6H-SZn, -3% biaxial strain parallel to (0001)
functional: HSE06@PBE
calculated E_gap: 3.2 eV
lab value: unstrained SZn (6H, P63mc): band gap 3.84 eV

FeO₂Zn (P4/mmm)
functional: r²SCAN
calculated E_gap: 0.0 eV